First-principles data

Calculations on BaHg2As2O8 (P-1) with AFQMC on cohesion (with the RPA's size correction) yield a cohesive energy by AFQMC of 3.89 eV per atom and a share of the cohesive energy that comes from correlation of 53 %.
With r2SCAN0, we obtain for CsPO3 (cesium metaphosphate) (I-4) a calculated least direct gap of 8.13 eV and a density of 3.82 g/cm³.
With DFT-r2SCAN, we obtain for La10ThCoNiSb11 (P1) a shear modulus of 34 GPa and a Young's modulus of 86 GPa.
With r2SCAN+U+rVV10, we obtain for Bi2CoO5 (P1) a calculated band gap of 0.00 eV.
Calculations on IrIn2O6 (P4_2/mnm) with DFT-r2SCAN yield a density of 7.79 g/cm³, an energy above competing phases of 62 meV/atom and a cohesive energy of 4.50 eV/atom.
Calculations on Ga2FeGe (P4_2nm) with DFT-r2SCAN yield an energy of formation of 0.03 eV per atom.
With DFT-r2SCAN, we obtain for AgPdFe2 (P4/nmm) a volume of 14.1 Å³ per atom.
With DFT-r2SCAN, we obtain for Rb6As2TeSe3S4 (011) (P2_1/m) an ionization potential of 4.92 eV.
Calculations on Tl2Se2O7 (001) (P1) with DFT-r2SCAN (remark: perhaps lowered by a distortion) yield a surface energy of 0.16 J/m².
Calculations on V2La2Ge3 (Cmmm) with DFT-r2SCAN yield an energy of formation of -0.38 eV per atom.
Calculations on RhVS3 (P2/m) with r2SCAN+rVV10 yield a largest atomic moment of 1.49 μB, a magnetisation of 0.00 T and a size of the spin polarisation at Fermi level of 0.00 %.
Calculations on Ni2La2Se5 (Pnma) (ISPIN = 1) with r2SCAN+rVV10 yield a density of 6.71 g/cm³ and a cohesive energy of 4.90 eV/atom.
With r2SCAN+rVV10, we obtain for TlNaBr4 (100) (P2_12_12_1) a surface energy of 0.13 J/m².
With DFT-HSE06, we obtain for MgCs6Ge6Si2 (Pbca) a calculated least direct gap of 2.21 eV, a density of 3.39 g/cm³ and an energy above competing phases of 19 meV/atom.
With DFT-r2SCAN, we obtain for BaFe2S4 (P4/nbm) a shear modulus of 18 GPa and a Young's modulus of 47 GPa.
Calculations on MgNaSiF7 (Imma) with G0W0 with the Bethe-Salpeter equation (from r2SCAN) yield a calculated optical gap by G0W0 and the Bethe-Salpeter equation of 11.22 eV, an energy of the lowest direct exciton by G0W0 and the Bethe-Salpeter equation of 11.23 eV and a calculated binding energy of the exciton that the optical gap counts of 1.99 eV.
Calculations on Mn3CuAl2Ge2 (P-4m2) with DFT-r2SCAN yield a volume of 13.7 Å³ per atom.
With DFT-r2SCAN, we obtain for YGa3O6 (Pna21) an energy of formation of -2.53 eV per atom.
Calculations on Cs7(CN)Cl6 (P1) with diffusion Monte Carlo on cohesion (with LDA's fixed nodes, against r2SCAN) yield a correction by diffusion Monte Carlo to the cohesive energy of 0.05 eV per atom.
With DFT-r2SCAN, we obtain for TiHf7Th14O44 (50-1) (P1) a surface energy of 1.41 J/m².
With r2SCAN+rVV10, we obtain for NiSnSb2S6 (P21) a net moment of 0.00 μB per atom.
Calculations on Sc2MgSiSe6 (P-1) with r2SCAN+rVV10 yield a volume of 24.4 Å³ per atom.
Calculations on Ge2SiO6 (P-42_1m) with DFT-r2SCAN yield an energy of formation of -2.15 eV per atom.
Calculations on Co9WTi2 (10-10) (P-3m1) with DFT-r2SCAN yield a surface energy of 2.67 J/m².